First-principles data

- TaNbO5 [Pm], +0.8% biaxial strain in the (001) plane: PET-OMAD-S (machine-learned potential) volume 13.9 A^3/atom